At the r2SCAN+SOC level, Sr2MnZn2As2O2 in I4/mmm shows an orbital moment of Mn for c-axis magnetisation of -0.001 μ_B and an orbital moment μ_L of Mn for spins parallel to the a axis of 0.002 μ_B.
At the r2SCAN+SOC level, NiPd2Cu2 in C2/m shows a Pd orbital magnetic moment (spin quantization axis along b) of 0.010 μ_B, an orbital moment μ_L of Ni for spins parallel to the a axis of 0.068 μ_B and an orbital moment μ_L of Pd for spins parallel to the a axis of 0.009 μ_B.
At the r2SCAN+SOC level, Ni8Rh in I4/mmm shows an orbital moment of Rh for c-axis magnetisation of 0.071 μ_B and an orbital moment μ_L of Rh for spins parallel to the a axis of 0.068 μ_B.
According to r2SCAN+SOC, Fe4Ni5Pd2 in C2/m has an orbital moment of Pd with magnetisation in the [0.10 0 1] direction of 0.024 μ_B and a Pd orbital magnetic moment (spin quantization axis along b) of 0.023 μ_B.